First-principles data

Calculations on YTe in P63/mmc, No. 194 with phonons alone in r2SCAN, at 300 K yield an electronic mean free path ℓ at T = 300 K calculated with r²SCAN of 5.0 nm. With r2SCAN+rVV10, we obtain for chalcopyrite CdGeP2 a total (electronic + ionic) dielectric constant of 13. As measured, CdGeP2 (I-42d) has a static permittivity of 12.02 (chalcopyrite).